Calculated properties

The recoil ejection of H from the surface of 4H SiC (0001) slab with one H on every top Si atom (single trajectory, topmost H bonded to 1 surface Si atom and given 4.075 eV of kinetic energy along the outward normal, 0.98 nm² supercell, T = 0 K) was studied in r2SCAN molecular dynamics, where its height gained by the hydrogen atom after 2.04 fs equals 0.53 Å, its height gained by the hydrogen atom after 4.68 fs equals 1.06 Å, its height gained by the hydrogen atom after 8.7 fs equals 1.58 Å and its height gained by the hydrogen atom after 13.47 fs equals 2.01 Å.